Simulation summary

| Formula | Space group | Case | Theory | Calculated minimum direct band gap [eV] |
|---|---|---|---|---|
| Si3Ge2Sn | No. 119 | under 2 GPa | HSE06 | 0.758 |
| ordered Si0.5Ge0.25Sn0.25 | No. 160 | - | HSE06 | 0.616 |
| ZrMo2O8 | C2/c | -2% uniaxial strain along [100] | PBEsol | 3.013 |
| ordered K0.5Na0.5TlBr2 | No. 10 | - | mBEEF | 3.744 |